With RPBE on r2SCAN geometries, we obtain for diffusion of interstitial Ir in tetragonal Ti2N (dititanium nitride) (P42/mnm, tetragonal) (remark: not checked against measurements; a lower, disordered structure isn't counted) an energy barrier for migration parallel to [001] of 0.46 eV, a 3D migration barrier of 1.90 eV and a solution energy at the highest saddle point, relative to bulk Ir of 4.33 eV.

Calculations on Ir migration by the interstitial mechanism in CoSi2 (Fm-3m) with DFT (r2SCAN) (remark: not checked against measurements) yield a 3D migration barrier of 3.04 eV and a solution energy at the highest saddle point, relative to bulk Ir of 2.25 eV.

Calculations on Zn migration by the vacancy mechanism in ZrSi2 (Cmcm) (on Si's site, paired with a vacancy of Si, axes c < a < b) with optB86b-vdW on r2SCAN geometries (remark: not checked against measurements; activation energies built on it missed their lab check) yield an energy barrier for migration parallel to [001] of 1.26 eV, an upper-bound migration barrier for diffusion in the (010) plane of 1.35 eV, an upper bound on the 3D migration barrier of 1.77 eV and an energy of the highest solute–vacancy exchange transition state above the lowest-energy solute–vacancy pair of 1.26 eV.

Calculations on Sc migration by the vacancy mechanism in OsAl (Pm-3m) (on Al's site, paired with a vacancy of Al) with DFT (r2SCAN) (remark: not checked against measurements; an upper bound; activation energies built on it missed their lab check) yield a 3D migration barrier of 4.21 eV and an energy of the highest solute–vacancy exchange transition state above the lowest-energy solute–vacancy pair of 4.04 eV.